Computed values

According to r2SCAN+SOC, Hf₃ScAg₄ intermetallic (I4mm) has a density of states within about 0.2 eV of the Fermi energy of 0.617 states/eV per atom.

According to rev-vdW-DF2, In2Au3Sb5 (R3m) has a density of states within about 0.2 eV of the Fermi energy of 0.593 states/eV per atom.

According to SCAN+rVV10, the palladium silicide Pd₅Si (R32) has a density of states within about 0.2 eV of the Fermi energy of 0.637 states/eV per atom.

According to HSEsol, alpha-Hf (+0.5% biaxial strain in the (10-10) plane) has a density of states within about 0.2 eV of the Fermi energy of 0.495 states/eV per atom, a mean Fermi velocity ⟨vF⟩ of 5.460 10⁵ m/s, an energy relative to the unstrained structure of 0.622 meV per atom and an average in-plane stress (σxx + σyy)/2 (tensile > 0) of 0.975 GPa.